First-principles data

At the PBE level, Nd3GaN [Pm-3m] (remark: 4f moments left out) shows a magnetization M of 0.0 μB per atom.

At the r2SCAN level, LiBiSCl2 [Cmcm] shows a magnetization M of 0.0 μB per atom.